First-principles data

CrFe2AlC [P4/mmm, No. 123] by r²SCAN -> real permittivity ε′ at 633 nm 1.3, imaginary dielectric function ε_2(633 nm) 18
Na3PaTi2S6 [C2/m, No. 12] by HSE06 -> calculated energy gap 1.25 eV
Sc2Ir3Ga [P-3m1, No. 164] by r²SCAN -> Ga 4p electron count per atom (filled states) 2.4, occupied Ga 4p band center relative to the Fermi level -4.32 eV
AuAlSe2 [P4_2/m, No. 84] by r²SCAN -> r2SCAN band gap before spin-orbit correction 2.90 eV
BaCo4Sn6 [I-42m] by r²SCAN -> mean local plus induced spin moment per Co atom 0.50 μB
SrP [P-62m, No. 189] by r²SCAN+rVV10 shifted to the HSE06 gap -> calculated onset–gap separation (E_onset − E_gap) 0.75 eV, threshold energy for direct absorption of 10 per micrometer 2.34 eV, α_dir(589 nm) 2.6 per μm, photovoltaic efficiency limit of a 0.5 μm film from direct optical transitions 12.6 %
Sr3TeS2 [P-3m1, No. 164] by r²SCAN+rVV10 -> V_zz(Te) 7.87 ×10²¹ V/m², η_Q(Te) 0.00, V_zz(S) -0.87 ×10²¹ V/m², η_Q(S) 0.00, absolute value of the nuclear quadrupole coupling constant of sulfur 1.46 MHz, highest nuclear quadrupole resonance frequency of sulfur 0.728 MHz
NiNpSn2O8 [Cmmm, No. 65] by HSE06 -> largest magnitude of the magnetisation integrated over one Ni-centred atomic sphere 1.73 μB, largest magnitude of the magnetisation integrated over one Np-centred atomic sphere 1.02 μB
EuSn(PO4)2 [C2/m, No. 12] by HSE06 -> calculated energy gap 1.99 eV
Mg2InBi [P4/mmm] by r²SCAN+rVV10 -> width of the hyperbolic frequency range 0.00 eV, mean interband ε″ (800–2500 nm) 47
K2SnO2 [P2_12_12_1, No. 19] by HSE06 -> calculated direct band gap 3.17 eV, calculated band gap in the presence of spin-orbit coupling 3.17 eV, calculated minimum direct band gap with spin-orbit coupling 3.17 eV
La2Ir3Ge [R-3m] by r²SCAN -> cell volume per atom 19.1 Å³/atom
LaPt4B [P6/mmm] by r²SCAN (remark: metallic, and in good metals electrons carry most of the heat) -> B/G 2.71, P-wave velocity V_P 4.31 km s⁻¹, transverse elastic wave velocity v_t 2.14 km s⁻¹, Debye sound velocity v_D 2.41 km s⁻¹, Θ_D 280 K, lower limit of lattice thermal conductivity 0.73 W/mK
Rb2PdPt2S4 [Fmmm, No. 69] by r²SCAN+rVV10 -> electron density-of-states effective mass 1.7 m_0, N_C (300 K) 5.5e+19 cm⁻³, energy offset of the second conduction band from the first 0.81 eV, hole mass 1.3 m_0, hole density-of-states effective mass 1.3 m_0, N_V (300 K) 3.6e+19 cm⁻³
LiOsO2F2 [P2_1/c, No. 14] by r²SCAN -> magnitude of the Os spin magnetic moment with spin-orbit coupling 0.87 μB
Sr2Cu16Zn [R3m] by r²SCAN -> cell volume per atom 14.2 Å³/atom
Sc2MgGaC [P4/mmm, No. 123] by r²SCAN -> bulk modulus K 95 GPa
NaTl2USe4 [P2/m, No. 10] by r²SCAN+rVV10 shifted to the HSE06 gap -> calculated onset–gap separation (E_onset − E_gap) 0.29 eV, threshold energy for direct absorption of 10 per micrometer 2.30 eV, α_dir(589 nm) 4.8 per μm, photovoltaic efficiency limit of a 0.5 μm film from direct optical transitions 25.0 %
B20 rhodium germanide by r²SCAN -> modulus of elasticity in shear 52.3 GPa, Young's modulus 133 GPa, Poisson's ratio 0.27, theoretical density 9.88 g cm⁻³, bulk modulus 96.9 GPa, A_U 1.3; vs experiment: RhGe (Pnma): density = 9.8 g/cm³
Fe5Co2 [I4/mmm, No. 139] by r²SCAN (remark: metallic, and in good metals electrons carry most of the heat) -> B/G 1.91, P-wave velocity V_P 6.35 km s⁻¹, transverse elastic wave velocity v_t 3.53 km s⁻¹, Debye sound velocity v_D 3.93 km s⁻¹, Θ_D 518 K, lower limit of lattice thermal conductivity 1.5 W/mK
NaSCN·2H2O [C2/c, No. 15] by r²SCAN+rVV10 -> H 1s electron count per atom (filled states) 0.4, centroid of the occupied H 1s PDOS (E_VBM = 0) -7.39 eV, S 3p electron count per atom (filled states) 4.3, centroid of the occupied S 3p PDOS (E_VBM = 0) -1.89 eV
ordered Ba0.5Ca0.5Te [C2/m, No. 12] by r²SCAN+rVV10 -> V_zz(Ba) -1.62 ×10²¹ V/m², η_Q(Ba) 0.32, absolute value of the nuclear quadrupole coupling constant of barium 9.27 MHz, highest nuclear quadrupole resonance frequency of barium 4.71 MHz, V_zz(Ca) 0.35 ×10²¹ V/m², η_Q(Ca) 0.79
Sc5Bi4Te [I4/m, No. 87] by r²SCAN+rVV10 -> CIELAB lightness 72, CIELAB a* 0.00, CIELAB b* -1, chroma C* 1
Mn5Fe5C4 [P1, No. 1] by r²SCAN -> calculated energy gap 0.00 eV